Compound, Symmetry, Case, Theory, Remark, Formation enthalpy [eV]
PdRhLa₄, "P4/mcc, #124", "neutral Pd vacancy, 24-atom cell, from the pure elements", r2SCAN meta-GGA, -, 1.9
Ti₆HfSiC₄, "P6̄m2, #187", "neutral C vacancy (site 2 of 2), 48-atom cell, from the pure elements", SG4, doubtful: it includes the strain energy of another functional's geometry, 2.1
MoVTi₆C₄, "R3m, #160", "neutral C vacancy (next to 6 Ti), 24-atom cell, from the pure elements", r2SCAN meta-GGA, -, 2.9
ZnCdMgO₃, "P4̄m2, #115", "neutral O vacancy (next to 2 Cd and 2 Zn), 48-atom cell, from the pure elements", mBEEF, doubtful: it includes the strain energy of another functional's geometry, 3.2
CrAl8, I4/mmm, "neutral H interstitial, 27-atom cell, Cr-rich", WC, doubtful: it includes the strain energy of another functional's geometry, 0.7
Ir₉Ti₂Sc, "P4/mmm, #123", "neutral antisite Ti on the Sc sublattice, 48-atom cell, from the pure elements", SOGGA11, doubtful: it includes the strain energy of another functional's geometry, -0.7
MoAs₂ (molybdenum diarsenide), "Cmc2₁, #36", "neutral Mo vacancy, 36-atom cell, As-rich", TM, doubtful: it includes the strain energy of another functional's geometry, 1.4
Ti₄O, "Pmmm, #47", "neutral Ti vacancy (site 2 of 6), 30-atom cell, Ti-rich", PET-OMat-S (machine-learned potential), -, 3.0
Bi₄SnCa₂, "I4/mmm, #139", "neutral Bi vacancy, 28-atom cell, from the pure elements", HSE06 hybrid DFT, doubtful: it includes the strain energy of another functional's geometry, 0.8
Al₄Ga₄As₇Sb, "Cm, #8", "neutral As vacancy (site 3 of 7), 32-atom cell, from the pure elements", SCAN+rVV10, doubtful: it includes the strain energy of another functional's geometry, 4.0
Ga₂InTe₄, "I4̄, #82", "neutral antisite Ga on the In sublattice, 35-atom cell, from the pure elements", PET-OMAD-S (machine-learned potential), -, 0.0
SnAl₃IrY₃Ge, "P3, #143", "neutral Y vacancy, 27-atom cell, from the pure elements", GGA-PBEsol, -, 3.2
Nb2Ge, I4/mcm, "neutral N interstitial, 24-atom cell, Nb-rich", r2SCAN meta-GGA, -, -0.8
RhSrGe₂Si, "I4mm, #107", "neutral Rh vacancy, 45-atom cell, from the pure elements", HSE06 hybrid DFT, doubtful: it includes the strain energy of another functional's geometry, 2.8
VCr₃InTe₈, "R3m, #160", "neutral Te vacancy (next to 2 Cr, 1 In and 1 V), 26-atom cell, from the pure elements", optB88-vdW, doubtful: it includes the strain energy of another functional's geometry, 1.3
Sn₂Ti₂Sc₂O, "I4/mmm, #139", "neutral O vacancy, 35-atom cell, from the pure elements", MACE-MPA-0 (machine-learned potential), -, 5.4